Computed values

## H-covered Si(100)-p(2×1) with all dimers doubly occupied (one H per dimer Si), Cl atom (in Cl2HSi; bonded to Si; one of 2 alike) of the adsorbed product of the step Si-H* + SiHCl3 → Si-SiHCl2* + HCl, coverage 0.85 per nm²
PBEsol ΔSCF on r²SCAN+rVV10 geometries results
remark: not checked against measurements; the product may have lower forms
ΔBE(Cl 2p3/2) vs. Cl bonded to Si in SiHCl3(g): -2.19 eV

## clean cubic TaN(100) in a distorted geometry, Cl atom (bonded to Al) of intact adsorbed AlCl3, coverage 0.65 per nm²
PBEsol ΔSCF on r²SCAN+rVV10 geometries results
remark: not checked against measurements; the thin slab distorts; the surface is metastable, as it has a lower form; the slab is probably too thin, so it may be 0.4 eV off
ΔBE(Cl 2p3/2) vs. Cl bonded to Al in AlCl3(g) (adsorbate-free surface work function Φ added): -2.79 eV

## bare AlN (10-10) substrate, Cl atom (bonded to 2 Al of the surface) of reacted AlCl3 (split into AlCl2 (on Al and N) and Cl (on Al)), coverage 1.08 per nm²
r²SCAN ΔSCF on r²SCAN+rVV10 geometries results
remark: not checked against measurements; other products may be lower
ΔBE(Cl 2p3/2) vs. Cl bonded to Al in AlCl3(g): -2.71 eV
Cl 2p3/2 binding-energy shift excluding final-state relaxation, relative to Cl bound to Al in gaseous AlCl3: -1.00 eV
screening contribution to the Cl 2p3/2 binding energy shift with respect to Cl bound to Al in gaseous AlCl3: -1.71 eV

## pristine cobalt (0001) substrate, Cl atom (bonded to 3 Co of the surface) of reacted ClF3 (split into Cl (on Co) and 3 × F (on Co)), coverage 1.19 per nm²
PBEsol ΔSCF on r²SCAN+rVV10 geometries results
remark: not checked against measurements; other products may be lower
ΔBE(Cl 2p3/2) vs. Cl bonded to 3 F in gas-phase ClF3, after adding the work function Φ of the adsorbate-free surface: -8.84 eV

## Ir(111), with a quarter layer of O in fcc hollows (2×2), Cl atom (bonded to B) of intact adsorbed BCl3, coverage 0.98 per nm²
RPBE ΔSCF on r²SCAN+rVV10 geometries results
remark: not checked against measurements; partly dissociated, with a bond stretched by over 18%; a bond of the surface opens
ΔBE(Cl 2p3/2) vs. Cl bonded to B in BCl3(g) (adsorbate-free surface work function Φ added): -2.74 eV

## pristine molybdenum (110) substrate, Cl atom (bonded to 3 Mo of the surface) of the adsorbed product of the step TaCl5 → TaCl4* + Cl*, coverage 0.89 per nm²
RPBE ΔSCF on r²SCAN+rVV10 geometries results
remark: not checked against measurements; the product may have lower forms
Cl 2p3/2 binding energy shift relative to the average over inequivalent Cl atoms bonded to Ta in gas-phase TaCl5, with the adsorbate-free surface's work function added: -2.08 eV

## OH-terminated amorphous HfO2 (6.7 OH nm⁻²), Cl atom (bonded to Zr; accepting 2 H bonds from O) of intact adsorbed ZrCl4, coverage 0.84 per nm²
PBEsol ΔSCF on r²SCAN+rVV10 geometries results
remark: not checked against measurements; one small patch, and a learned potential made the glass; a bond of the surface opens
ΔBE(Cl 2p3/2) vs. Cl bonded to Zr in ZrCl4(g): -2.55 eV

## pristine ruthenium (0001) substrate, Cl atom (bonded to Ti, and to Ru of the surface; one of 2 alike) of intact adsorbed TiCl4, coverage 0.99 per nm²
PBEsol ΔSCF on r²SCAN+rVV10 geometries results
remark: not checked against measurements
ΔBE(Cl 2p3/2) vs. Cl bonded to Ti in TiCl4(g) (adsorbate-free surface work function Φ added): -2.31 eV

## Si3N4(0001) (β phase, NH2: 6.0 nm⁻², NH: 6.0 nm⁻²), Cl atom (in AlCl2H5HfN3; bonded to Al) of the adsorbed product of the step Hf-N-H* + AlCl3 → Hf-N-AlCl2* + HCl (earlier: HfCl4 binds at N-H and loses Cl as HCl, then NH3 replaces the grafted group's Cl with NH2, releasing HCl (three times)), coverage 0.67 per nm²
r²SCAN ΔSCF on r²SCAN+rVV10 geometries results
remark: not checked against measurements; the product may have lower forms
ΔBE(Cl 2p3/2) vs. Cl bonded to Al in AlCl3(g): -3.85 eV
Cl 2p3/2 binding-energy shift excluding final-state relaxation, relative to Cl bound to Al in gaseous AlCl3: -2.91 eV
screening contribution to the Cl 2p3/2 binding energy shift with respect to Cl bound to Al in gaseous AlCl3: -0.94 eV

## (101) surface of α-cristobalite SiO2 with a single-silanol density of 4.9 nm⁻², Cl atom (bonded to B) of intact adsorbed BCl3, coverage 0.61 per nm²
HSE06 ΔSCF on r²SCAN+rVV10 geometries results
remark: not checked against measurements
ΔBE(Cl 2p3/2) vs. Cl bonded to B in BCl3(g): -2.10 eV

## pristine copper (111) substrate, Cl atom (bonded to 3 Cu of the surface) of reacted Al2Cl6 (split into Al2Cl5 (on Cu) and Cl (on Cu)), coverage 1.14 per nm²
r²SCAN ΔSCF on r²SCAN+rVV10 geometries results
remark: not checked against measurements; other products may be lower
ΔBE(Cl 2p3/2) vs. Cl bonded to 2 Al in gas-phase Al2Cl6, after adding the work function Φ of the adsorbate-free surface: -4.44 eV
initial-state Cl 2p3/2 CLS vs Cl bonded to 2 Al in Al2Cl6(g), after adding Φ of the adsorbate-free surface: -1.39 eV
Cl 2p3/2 binding-energy shift due to final-state effects, relative to chlorine bonded to 2 aluminum atoms in gaseous Al2Cl6, after adding the work function of the surface without adsorbates: -3.05 eV

## bare NiAl (110) substrate, Cl atom (bonded to P; one of 3 alike) of intact adsorbed PCl3, coverage 1.08 per nm²
PBEsol ΔSCF on r²SCAN+rVV10 geometries results
remark: not checked against measurements; at best metastable, as a reacted form is lower
ΔBE(Cl 2p3/2) vs. Cl bonded to P in PCl3(g) (adsorbate-free surface work function Φ added): -2.48 eV

## clean β-Ga2O3(010) surface, Cl atom (in Cl3Hf; bonded to Hf) of the adsorbed product of the step HfCl4 → HfCl3* + Cl*, coverage 0.73 per nm²
PBEsol ΔSCF on r²SCAN+rVV10 geometries results
remark: not checked against measurements; the surface is metastable, as it has a lower form; the product may have lower forms
ΔBE(Cl 2p3/2) vs. Cl bonded to Hf in HfCl4(g): -0.94 eV

## pristine tungsten (110) substrate, Cl atom (in Cl2HSi; bonded to Si) of reacted SiHCl3 (split into Cl2HSi (on W) and Cl (on W)), coverage 0.88 per nm²
PBEsol ΔSCF on r²SCAN+rVV10 geometries results
remark: not checked against measurements; other products may be lower
ΔBE(Cl 2p3/2) vs. Cl bonded to Si in SiHCl3(g) (adsorbate-free surface work function Φ added): -2.66 eV

## hydroxylated α-Al2O3(0001) termination with 15.3 μ-OH/nm², Cl atom (in Cl3Ti; bonded to Ti; accepting an H bond from O; Cl-Ti 2.34 Å) of the adsorbed product of the step O-H* + TiCl4 → O-TiCl3* + HCl, coverage 0.73 per nm²
r²SCAN ΔSCF on r²SCAN+rVV10 geometries results
remark: not checked against measurements; the product may have lower forms
ΔBE(Cl 2p3/2) vs. Cl bonded to Ti in TiCl4(g): -4.00 eV
Cl 2p3/2 binding-energy shift excluding final-state relaxation, relative to Cl bound to Ti in gaseous TiCl4: -3.10 eV
screening contribution to the Cl 2p3/2 binding energy shift with respect to Cl bound to Ti in gaseous TiCl4: -0.90 eV

## bare non-crystalline InGaZnO4, Cl atom (bonded to Al, and to Zn of the surface) of intact adsorbed AlMe2Cl, coverage 0.86 per nm²
r²SCAN ΔSCF on r²SCAN+rVV10 geometries results
remark: not checked against measurements; one small patch, and a learned potential made the glass; at best metastable, as a reacted form is lower
core-level Cl 2p3/2 binding-energy shift (relative to Cl bonded to Al in gaseous AlMe2Cl): -0.15 eV
initial-state part of the Cl 2p3/2 shift (relative to Cl bonded to Al in gaseous AlMe2Cl): 1.43 eV
final-state (screening) part of the Cl 2p3/2 shift (relative to Cl bonded to Al in gaseous AlMe2Cl): -1.58 eV

## bare TiSi2 (001) substrate (C54 phase), Cl atom (bonded to Si; one of 2 alike) of intact adsorbed SiH2Cl2, coverage 0.64 per nm²
r²SCAN ΔSCF on r²SCAN+rVV10 geometries results
remark: not checked against measurements; the thin slab distorts; the surface is metastable, as it has a lower form; at best metastable, as a reacted form is lower
ΔBE(Cl 2p3/2) vs. Cl bonded to Si in SiH2Cl2(g) (adsorbate-free surface work function Φ added): -3.88 eV
initial-state component of the Cl 2p3/2 binding energy shift with respect to Cl bound to Si in gaseous SiH2Cl2, vacuum-referenced by adding the adsorbate-free surface's work function: -1.40 eV
screening term in ΔE_B(Cl 2p3/2) relative to Si-bound Cl in SiH2Cl2(g), with the adsorbate-free work function φ added to the Fermi-referenced E_B: -2.48 eV

## adsorbate-free (111) surface of CoSi2 with Si/Co/Si as its top three atomic layers, Cl atom (bonded to Si and Co of the surface) of reacted GeCl4 (split into Cl3Ge (on Co and Si) and Cl (on Co and Si)), coverage 0.91 per nm²
RPBE ΔSCF on r²SCAN+rVV10 geometries results
remark: not checked against measurements; other products may be lower
ΔBE(Cl 2p3/2) vs. Cl bonded to Ge in GeCl4(g) (adsorbate-free surface work function Φ added): -2.51 eV

## hexagonal La2O3(0001) hydroxylated to 10.0 OH groups/nm², Cl atom (in ClMoO2; bonded to Mo) of the adsorbed product of the step O-H* + MoO2Cl2 → O-MoO2Cl* + HCl, coverage 0.83 per nm²
HSE06 ΔSCF on r²SCAN+rVV10 geometries results
remark: not checked against measurements; one of several forms of this termination; the surface is metastable, as it has a lower form; the product may have lower forms; a little less sure, as it converged slowly
ΔBE(Cl 2p3/2) vs. Cl bonded to Mo in MoO2Cl2(g): -4.18 eV

## bare NiSi(010), in the setting Pnma, whose b is the shortest axis, Cl atom (bonded to Hf, and to Si of the surface) of intact adsorbed HfCl4, coverage 0.89 per nm²
PBEsol ΔSCF on r²SCAN+rVV10 geometries results
remark: not checked against measurements; the thin slab distorts; the surface is metastable, as it has a lower form
ΔBE(Cl 2p3/2) vs. Cl bonded to Hf in HfCl4(g) (adsorbate-free surface work function Φ added): -1.95 eV

## hydroxylated wurtzite ZnO(0001) surface with 5.6 OH per nm² in bridge sites, Cl atom (bonded to Zn of the surface) of reacted AlMe2Cl (split into C2H6Al (on O) and Cl (on Zn)), coverage 0.92 per nm²
r²SCAN ΔSCF on r²SCAN+rVV10 geometries results
remark: not checked against measurements; the slab has an unscreened polarization field; other products may be lower
core-level Cl 2p3/2 binding-energy shift (relative to Cl bonded to Al in gaseous AlMe2Cl): -3.79 eV
initial-state part of the Cl 2p3/2 shift (relative to Cl bonded to Al in gaseous AlMe2Cl): -1.88 eV
final-state (screening) part of the Cl 2p3/2 shift (relative to Cl bonded to Al in gaseous AlMe2Cl): -1.91 eV

## bare RuAl (110) substrate, Cl atom (in Cl3Nb; bonded to Nb; Cl-Nb 2.33 Å) of reacted NbCl5 (split into Cl3Nb (on Al and Ru) and 2 × Cl (on Al and Ru)), coverage 1.00 per nm²
RPBE ΔSCF on r²SCAN+rVV10 geometries results
remark: not checked against measurements; other products may be lower
Cl 2p3/2 binding energy shift relative to the average over inequivalent Cl atoms bonded to Nb in gas-phase NbCl5, with the adsorbate-free surface's work function added: -2.46 eV

## bare (101) surface of anatase TiO2, Cl atom (in Cl3MoO; bonded to Mo; Cl-Mo 2.29 Å) of reacted MoOCl4 (split into Cl3MoO (on O and Ti) and Cl (on Ti)), coverage 0.86 per nm²
r²SCAN ΔSCF on r²SCAN+rVV10 geometries results
remark: not checked against measurements; other products may be lower
ΔBE(Cl 2p3/2) vs. Cl bonded to Mo in MoOCl4(g): -1.62 eV
Cl 2p3/2 binding-energy shift excluding final-state relaxation, relative to Cl bound to Mo in gaseous MoOCl4: -0.48 eV
screening contribution to the Cl 2p3/2 binding energy shift with respect to Cl bound to Mo in gaseous MoOCl4: -1.14 eV

## bare Cu2O (111) substrate, Cl atom (bonded to Cu of the surface) of reacted HCl (split into Cl (on Cu) and H (on O)), coverage 0.81 per nm²
PBEsol ΔSCF on r²SCAN+rVV10 geometries results
remark: not checked against measurements; another termination may be more stable; the surface is metastable, as it has a lower form; includes a rearrangement of the slab; other products may be lower
ΔBE(Cl 2p3/2) vs. Cl bonded to H in HCl(g): -4.22 eV